compound	space group	case	theory	remark	result
CaMgSn6	P4/mmm	-	GGA-PBEsol	-	density of states N(E) averaged over approximately E$_{F}$ ± 0.4 eV 0.457 states/eV per atom
CaMg$_{2}$Zn$_{9}$ intermetallic	C2/m	neutral missing magnesium atom (V$_{\mathrm{Mg}}$), 36-atom supercell, elemental reference states	GGA-PBEsol	-	formation energy 1.4 eV
Sc$_{4}$Pd$_{2}$CuGa intermetallic	R$\bar{3}$m	gallium-site aluminum (Al$_{\mathrm{Ga}}$), on 1 of 4 sublattice sites	PET-MAD-S 1.6 (machine-learned potential)	-	substitutional energy 0.3 eV
alpha-sodium monouranate	-	(100) surface plane, film 5.7 angstroms in thickness	r²SCAN	-	electron affinity χ 3.4 eV
In8Te4Se3S	P3m1	neutral Se-on-Te antisite (site 4 of 4), 48-atom cell	rVV10	-	average outward relaxation of the first-neighbor shell around the defect -0.104 angstrom; largest displacement magnitude among host-lattice atoms 0.104 angstrom
CeOBiS$_{2}$	P4/nmm	(101) surface plane, film 7.8 angstroms in thickness	GGA-PBEsol	-	γ$_{surf}$ 0.7 J/m^2
tolovkite (IrSbS)	-	-	HSE	-	computed band gap E$_{g}$ 2.2 eV
Rb$_{4}$SeTe	R$\bar{3}$m	-	GGA-PBEsol	without LO-TO splitting	highest optical phonon frequency at Γ 102 1/cm